First-principles data

Ir(cyclo[C(CH2)CHCHCHCH])(cod)* dissociation on Ir(111) (yielding Ir(cod)* + cyclo[C(CH2)CHCHCHCH]*), cod: 1,5-cyclooctadiene
functional: rev-vdW-DF2
remark: this method puts whole depositions too far uphill
energy of reaction with all species adsorbed separately: -0.49 eV

WCl6 adsorbed on Si(100)-(2×1), with one H on each dimer atom, coverage 0.85 per nm², intact
functional: r²SCAN+rVV10
remark: not checked against measurements; the gap nearly closes, so it's sensitive to the cell and method
E_ads (negative for stable adsorption): -0.54 eV

dried amorphous SiO2, with strained, exposed Si and 1.4 free OH per nm², reaction BCl3 → BCl2* + Cl* (opening one of the surface's Si-O bonds), 1.45 nm² cell, gas at 10 Pa
functional: transition-state theory on r²SCAN+rVV10
remark: this method missed its lab check on sticking probabilities; one patch of a glass that a learned potential made; the slab has a lower form
E_a(from adsorbed state, 250 °C) in the Arrhenius rate law: 0.28 eV
log10 of the forward prefactor in s⁻¹ at 250 °C, with the adsorbed state as the initial state: 13.3
common logarithm of the forward reaction rate coefficient (per second, from the adsorbed state) at 250 °C: 10.6
log10 k_r (reverse reaction, k_r in s⁻¹) at 250 °C: -1.2
log₁₀ of the forward reaction rate per surface site (s⁻¹) at 250 °C, back reaction ignored: 2.8

1,3-CHD* → cyclo[CH2CHCHCHCHCH]* + H* on the Rh(111) surface, chd: 1,3-cyclohexadiene
functional: RPBE//rev-vdW-DF2
remark: not checked against measurements
energy of reaction with all species adsorbed separately: -0.45 eV